Simulation summary

| formula | case | theory | remark | filled Kohn-Sham defect level relative to the conduction band minimum (charge 0) [eV] |
|---|---|---|---|---|
| oxygen vacancy (V_O) in amorphous indium gallium oxide with In:Ga = 3:1 | averaged over sites | DD-PBE0 | a learned potential made the glass; may be too deep; leaves out levels buried in the valence band, so may be too shallow; some of its traps are shallow in r2SCAN, and may ionise in a larger cell | -1.65 |